{"formula": "PbPa2O6", "sg": "P-31m", "xc": "r²SCAN+rVV10", "bulk modulus [GPa]": 91}
{"formula": "K₄IrAgSn₉", "sg": "Fmm2", "xc": "r²SCAN+rVV10", "bulk modulus [GPa]": 16}
{"formula": "Ta₃Ru₈Al₅", "sg": "I4/mmm", "xc": "DFT (r2SCAN)", "bulk modulus [GPa]": 249}
{"formula": "BaTiP2", "sg": "P4/nmm", "xc": "DFT (r2SCAN)", "bulk modulus [GPa]": 59}
{"formula": "Sc4GeSi2Te", "sg": "Cmcm", "xc": "r²SCAN+rVV10", "bulk modulus [GPa]": 76}
{"formula": "LiMg₄SbTe₃", "sg": "R3m", "xc": "r²SCAN+rVV10", "bulk modulus [GPa]": 37}
{"formula": "Nb₄Al₂C₃", "sg": "P6₃/mmc", "xc": "DFT (r2SCAN)", "bulk modulus [GPa]": 193}
{"formula": "CsAc₃Sb₂S₂", "sg": "R3̄m", "xc": "r²SCAN+rVV10", "bulk modulus [GPa]": 42}
{"formula": "Pt₂TiAl", "sg": "P6₃/mmc", "xc": "DFT (r2SCAN)", "bulk modulus [GPa]": 199}
{"formula": "antiperovskite Sr₃SnO", "sg": "Pm3̄m", "xc": "r²SCAN+rVV10", "bulk modulus [GPa]": 51}
{"formula": "Zn₃Ti₂GeN₆", "sg": "Cm", "xc": "DFT (r2SCAN)", "bulk modulus [GPa]": 171}
{"formula": "LiBiIn4Al4F30", "sg": "P-1", "xc": "r²SCAN+rVV10", "bulk modulus [GPa]": 38}
{"formula": "Na2ReN3", "sg": "Cmc21", "xc": "DFT (r2SCAN)", "bulk modulus [GPa]": 52}
{"formula": "MnCo₃Al₄", "sg": "R3̄m", "xc": "DFT (r2SCAN)", "bulk modulus [GPa]": 156}
{"formula": "Sc₃Hf₄NbN₈", "sg": "P4/mmm", "xc": "DFT (LDA)", "bulk modulus [GPa]": 283}
{"formula": "Ho₃Pd₂Ge₃", "sg": "Cmcm", "xc": "DFT (r2SCAN)", "bulk modulus [GPa]": 103}
{"formula": "Cs₁₃LiMgGe₁₆", "sg": "P2₁/c", "xc": "DFT (r2SCAN)", "bulk modulus [GPa]": 14}
{"formula": "Sc3Hf2TiC4", "sg": "P-3m1", "xc": "DFT (r2SCAN)", "bulk modulus [GPa]": 122}
{"formula": "Na2Si6O13", "sg": "Aea2", "xc": "DFT (r2SCAN)", "bulk modulus [GPa]": 47}
{"formula": "Hf3NbC4", "sg": "R-3m", "xc": "DFT (r2SCAN)", "bulk modulus [GPa]": 262}
{"formula": "LuZnBe(PO₄)F₄", "sg": "I4̄m2", "xc": "DFT (r2SCAN)", "bulk modulus [GPa]": 136}
{"formula": "Os₃Si₄P₃", "sg": "Im3̄m", "xc": "DFT (r2SCAN)", "bulk modulus [GPa]": 214}
{"formula": "BaHgS2", "sg": "Pmc21", "xc": "DFT (r2SCAN)", "bulk modulus [GPa]": 34}
{"formula": "TlPt₃O₄", "sg": "Fm3̄m", "xc": "DFT (r2SCAN)", "bulk modulus [GPa]": 179}
{"formula": "CaCo3As8O16", "sg": "P2", "xc": "r²SCAN+U", "bulk modulus [GPa]": 60}
{"formula": "KSc₂Zr₂C₃F₂", "sg": "R3̄m", "xc": "r²SCAN+rVV10", "bulk modulus [GPa]": 121}
{"formula": "HfSnO₄", "sg": "P2/m", "xc": "DFT (r2SCAN)", "bulk modulus [GPa]": 216}
{"formula": "Cu₃ScO₆", "sg": "Ia3̄", "xc": "r²SCAN+U", "bulk modulus [GPa]": 52}
{"formula": "L12 HfPt₃", "sg": "Pm3̄m", "xc": "DFT (r2SCAN)", "bulk modulus [GPa]": 252}
{"formula": "Hf₃Zr₃Ta₂O₆N₂S₈", "sg": "P1", "xc": "DFT (r2SCAN)", "bulk modulus [GPa]": 152}
{"formula": "Zn₃Sn₂O₇", "sg": "Cmc2₁", "xc": "DFT (r2SCAN)", "bulk modulus [GPa]": 184}
{"formula": "MgSnN2", "sg": "R-3m", "xc": "r²SCAN+rVV10", "bulk modulus [GPa]": 181}